Calculated properties

tetragonal HfIr [P4/mmm] (at the lattice parameters of NbIr) was studied in DFT-LDA, where its density of electronic states g(E) within roughly 0.2 eV on either side of the Fermi level equals 0.794 states/eV per atom, its avg. Fermi velocity vF equals 6.429 10⁵ m/s, its Hill shear modulus equals 65.01 GPa, its Young's modulus (Voigt–Reuss–Hill average) equals 182.8 GPa, its elastic stiffness constant C11 equals 483.6 GPa and its elastic stiffness constant C12 equals 175.2 GPa.
Within DFT-LDA, cubic RbKNaAgF6 [F-43m] (at the lattice parameters of RbKNaCuF6) is found to have a density of electronic states g(E) within roughly 0.2 eV on either side of the Fermi level of 0.855 states/eV per atom.
Within GGA-PBEsol, D019 Ti3In [P6_3/mmc] (ε = +1% along [1-100], all other strain components zero) is found to have a density of electronic states g(E) within roughly 0.2 eV on either side of the Fermi level of 0.997 states/eV per atom, an elastic strain energy of 0.268 meV per atom and an axial stress under uniaxial loading (tensile positive) of 1.789 GPa.
Within MS-PBEl, Ca2W2N5 [C2/m] (on the lattice of Sr2W2N5) is found to have a density of electronic states g(E) within roughly 0.2 eV on either side of the Fermi level of 0.182 states/eV per atom.
trigonal CrVZrN3 [P3m1] (under biaxial strain of -0.75% in the (0001) plane) was studied in OFR2 (remark: doubtful), where its density of electronic states g(E) within roughly 0.2 eV on either side of the Fermi level equals 0.560 states/eV per atom, its spin polarisation in the vicinity of the Fermi level equals -31.66 % and its maximum local spin moment equals 2.423 Bohr magnetons.
Mg2HfBiO6 [R3] (-1.2% biaxial strain in the (0001) plane) was studied in rSCAN, where its density of electronic states g(E) within roughly 0.2 eV on either side of the Fermi level equals 0.483 states/eV per atom.
Within GGA-PBEsol, orthorhombic NiAg2CuSn2 [Immm] is found to have a density of electronic states g(E) within roughly 0.2 eV on either side of the Fermi level of 0.446 states/eV per atom.
Within GGA-PBEsol, Co3Ni4 [R3] (+3% shear strain between [1-100] and [0001]) is found to have a density of electronic states g(E) within roughly 0.2 eV on either side of the Fermi level of 1.130 states/eV per atom, a spin polarisation in the vicinity of the Fermi level of -71.39 %, a maximum local spin moment of 1.632 Bohr magnetons, an elastic strain energy of 3.104 meV per atom and a tangential stress of 3.176 GPa.
Nb5CN4 [R-3m] (at 5 GPa) was studied in r²SCAN, where its density of electronic states g(E) within roughly 0.2 eV on either side of the Fermi level equals 0.395 states/eV per atom.
Within HSE, cubic SrAg5 [F-43m] is found to have a density of electronic states g(E) within roughly 0.2 eV on either side of the Fermi level of 0.398 states/eV per atom, a Hill shear modulus of 13.18 GPa, a Young's modulus (Voigt–Reuss–Hill average) of 36.80 GPa, an elastic stiffness constant C11 of 74.07 GPa, an elastic stiffness constant C12 of 51.52 GPa and an elastic stiffness constant C44 of 14.62 GPa.
monoclinic Cu3HgZn [C2/c] was studied in HSE, where its density of electronic states g(E) within roughly 0.2 eV on either side of the Fermi level equals 0.224 states/eV per atom.
Within optPBE-vdW, 1T-PdSe2 [P-3m1] is found to have a density of electronic states g(E) within roughly 0.2 eV on either side of the Fermi level of 0.431 states/eV per atom, an avg. Fermi velocity vF of 5.081 10⁵ m/s, a Hill shear modulus of 19.01 GPa, a Young's modulus (Voigt–Reuss–Hill average) of 51.07 GPa, an elastic stiffness constant C11 of 121.2 GPa and an elastic stiffness constant C12 of 49.88 GPa.